Calculated properties

Compound & Case & Theory & Remark & Result \\
\hline
amorphous SiO$_{2}$ surface bearing 4.1 OH groups per nm² & reaction O-H* + Mo(MeCp)(CO)2(NO) → O-Mo(CO)2(NO)* + MeCpH (Mo(MeCp)(CO)2(NO) = dicarbonyl(methylcyclopentadienyl)(nitrosyl)molybdenum) at a full inhibitor layer of bis(dimethylamino)dimethylsilane (bound by SiMe2(NMe2)2 + H* → SiC4H12N* + C2H7N; 2.1 per nm²), less one molecule per cell,, 1.45 nm² cell & rev-vdW-DF2//r2SCAN+rVV10 & not checked against measurements; a higher saddle may lie on the way; an unconfirmed saddle; one patch of a glass that a learned potential made; the reference layer relaxed to a lower form; the slab has a lower form & energy of the transition state with respect to the separated reactants 1.17 eV; ΔE‡ (from the adsorbed state) 1.82 eV; increase in TS energy caused by the inhibitor, relative to the uninhibited surface, each at its best site 0.39 eV \\
bare Co(0001) surface & reaction CoCp2 → Co(C5H5)* + C5H5* (CoCp2 = bis(cyclopentadienyl)cobalt) at a full inhibitor layer of acetic acid (bound by AcOH → C2H3O2* + ½ H2; 6.8 per nm²), less one molecule per cell,, 1.47 nm² cell, gas at 10 Pa & transition-state theory on optB88-vdW//r2SCAN+rVV10 & not checked against measurements; a structure isn't fully relaxed; from a constrained structure, not a true saddle; its electronic state is in doubt; the final products' energy is unknown; the inhibitors move aside, over an unknown barrier; with estimated vibrations & common logarithm of the net per-site reaction rate in s⁻¹ at 150 °C, competition from other reactions ignored -41.9; common logarithm of the net per-site reaction rate in s⁻¹ at 250 °C, competition from other reactions ignored -34.2; common logarithm of the net per-site reaction rate in s⁻¹ at 350 °C, competition from other reactions ignored -28.9 \\
Si(100)-(2×1), with one OH and one H on each dimer, and every OH on the same side of the row & reaction O-H* + Hf(MeCp)2Me(OMe) → O-Hf(MeCp)2Me* + MeOH (Hf(MeCp)2Me(OMe) = methoxo(methyl)bis(methylcyclopentadienyl)hafnium), 1.18 nm² cell, gas at 10 Pa & transition-state theory on rev-vdW-DF2//r2SCAN+rVV10 & not checked against measurements & E$_{a}$,des of the gaseous product at 250 °C (Arrhenius) 0.57 eV; log10(k$_{des}$/s⁻¹) of the gaseous product at 250 °C 11.6 \\
bare Cu(111) & reaction MoO2(acac)2 → MoO(acac)2* + O* (MoO2(acac)2 = bis(acetylacetonato)dioxomolybdenum), 1.48 nm² cell, gas at 10 Pa & transition-state theory on optB88-vdW//r2SCAN+rVV10 & r2SCAN+rVV10 missed its lab check on sticking probabilities; the path was followed in a higher electronic state; with estimated vibrations & log k (base 10, k in s⁻¹) for the surface reaction from the adsorbed state at 250 °C -3.1 \\
bare TiN(100) & reaction SiH3(NSi2H6) → SiH2(NSi2H6)* + H* at a full inhibitor layer of aniline (bound by aniline → C6H6N* + ½ H2; 4.5 per nm²), 1.78 nm² cell & rev-vdW-DF2//r2SCAN+rVV10 & not checked against measurements & energy of the transition state with respect to the separated reactants 1.58 eV; increase in TS energy caused by the inhibitor, relative to the uninhibited surface, each at its best site 2.06 eV; E(adsorbed products) − E(separated reactants) 1.55 eV \\
amorphous Al2O3 with 7.2 OH per nm², carrying the product of O-H* + MoCp2H2 → O-MoH2(C5H5)* + CpH & reaction MoH2(C5H5)* + H2 → MoH3(C5H5)* + H* (with that H on an atom that held the fragment), 1.11 nm² cell, gas at 10 Pa & transition-state theory on r2SCAN+rVV10 & not checked against measurements; one patch of a glass that a learned potential made; the slab has a lower form & Arrhenius activation energy of the surface reaction starting from the adsorbed state at 250 °C 1.05 eV; log10 of the forward prefactor in s⁻¹ at 250 °C, with the adsorbed state as the initial state 10.3; log k (base 10, k in s⁻¹) for the surface reaction from the adsorbed state at 250 °C 0.2; lg(k$_{rev}$/s⁻¹), T = 250 °C 9.0; log10(r$_{fwd}$ / s⁻¹) per site at 250 °C, reverse reaction neglected -7.2 \\
bare W(110) surface & HfI4 adsorbed on a full inhibitor layer of butanethiol (bound by BuSH → C4H9S* + ½ H2; 6.1 per nm²), 1.48 nm² cell & optB88-vdW//r2SCAN+rVV10 & not checked against measurements & non-dissociative adsorption energy (negative if bound) -0.58 eV \\
bare Ru(0001) & reaction Ru(tmm)(CO)3 → Ru(tmm)(CO)2* + CO* (Ru(tmm)(CO)3 = tricarbonyl(trimethylenemethane)ruthenium) at a full inhibitor layer of acetone (bound by acetone → C3H5O* + ½ H2; 4.4 per nm²), 1.57 nm² cell, gas at 10 Pa & transition-state theory on optB88-vdW//r2SCAN+rVV10 & not checked against measurements; from a constrained structure, not a true saddle; the inhibitors move aside, over an unknown barrier; the top may be a constrained point on the way into the layer; with estimated vibrations & common logarithm of the net per-site reaction rate in s⁻¹ at 150 °C, competition from other reactions ignored 3.2; common logarithm of the net per-site reaction rate in s⁻¹ at 250 °C, competition from other reactions ignored 2.4; common logarithm of the net per-site reaction rate in s⁻¹ at 350 °C, competition from other reactions ignored 1.8 \\
bare Mo(110) versus hydroxylated monoclinic ZrO2(-111), with 4.5 bridging OH per nm² & initial uptake of bis(acetylacetonato)dioxomolybdenum with no inhibitor, precursor at 10 Pa & transition-state theory on r2SCAN+rVV10 (no better than guessing on published processes) & this method missed its lab check on sticking probabilities; first steps on ideal surfaces, not a film's selectivity; this approach missed its lab check on selectivity; uptake on Mo(110) may be too high & log10 of the relative uptake rate on Mo(110) versus ZrO$_{2}$ at 150 °C 0.0; log10 of the relative uptake rate on Mo(110) versus ZrO$_{2}$ at 250 °C 0.0; log10 of the relative uptake rate on Mo(110) versus ZrO$_{2}$ at 350 °C 0.0 \\
bare W-terminated WC(0001) & reaction RuCp2 → C10H9Ru* + H* (by C-H scission; RuCp2 = bis(cyclopentadienyl)ruthenium), 0.88 nm² cell, gas at 10 Pa & transition-state theory on optB88-vdW//r2SCAN+rVV10 & r2SCAN+rVV10 missed its lab check on sticking probabilities; a lower, reacted state exists; the saddle may be that of another motion & lg(k$_{rev}$/s⁻¹), T = 250 °C -1.9; log10 of the reaction probability per surface collision at 250 °C 0.0 \\
Mo(110), with half a layer of O in threefold hollows (2×1) & reaction HfCp(NMe2)3 → Hf(NMe2)3* + C5H5* (HfCp(NMe2)3 = (cyclopentadienyl)tris(dimethylamido)hafnium), 1.12 nm² cell, gas at 10 Pa & transition-state theory on r2SCAN+rVV10 & this method missed its lab check on sticking probabilities; a higher saddle may lie on the way; crowded by its periodic images; the product can fall back, so it assumes a further step that takes 1 s; the saddle may be that of another motion; with estimated vibrations & common logarithm of the net per-site reaction rate in s⁻¹ at 150 °C, competition from other reactions ignored 0.2; common logarithm of the net per-site reaction rate in s⁻¹ at 250 °C, competition from other reactions ignored 1.4; common logarithm of the net per-site reaction rate in s⁻¹ at 350 °C, competition from other reactions ignored 0.5; common logarithm of the net per-site reaction rate in s⁻¹ at 450 °C, competition from other reactions ignored -0.7 \\
hydroxylated monoclinic ZrO2(-111), with 4.5 bridging OH per nm² & reaction O-H* + Ru(cymene)(chd) → O-Ru(cymene)(chd·H)* (Ru(cymene)(chd) = (1,3-cyclohexadiene)(p-cymene)ruthenium), 1.33 nm² cell & HSE06-D3(BJ)//r2SCAN+rVV10 & not checked against measurements & E(adsorbed products) − E(separated reactants) -0.37 eV \\